vacuum-separated HfO2 (112) slab containing 8 cation planes and constructed from the tetragonal structure (space group P42/nmc), indexed on a 3.6 × 3.6 × 5.2 Å cell, with 1 × (O replaced by NH) on each face per 36 Å² cell; HSE06 on r2SCAN+rVV10 geometries (remark: not checked against measurements; it may have no barrier to the lower form; sensitive to the arrangement of H; only metastable; the k-mesh can miss a band edge); EA (bulk band edge, mean of both faces): 1.79 eV